With rev-vdW-DF2, we obtain for Bi4Te2S in R-3m, No. 166 (substrate: InAs(111)) an epitaxial strain on InAs(111) (best simple match) of 0.9 %, a strain ε of the best symmetry-retaining coincidence lattice with InAs(111) of 0.9 %, a misfit strain for the best simple symmetry-preserving match to InAs(111) of 0.9 % and a MCIA on InAs(111) (mismatch ≤ 2%) of 16 Å².